DFT results

At the rVV10 level, a neutral Se vacancy (site 5 of 8) in TaSnPt2Se8 [Pm] (24-atom cell) shows a density of states within about 0.4 eV of the Fermi level of 0.356 states/eV per atom.